DFT results

| compound | space group | method | mismatch between the filled Rh d states and copper's [eV] |
|---|---|---|---|
| RhTe₆ | R3̄, no. 148 | r2SCAN+rVV10 | 0.31 |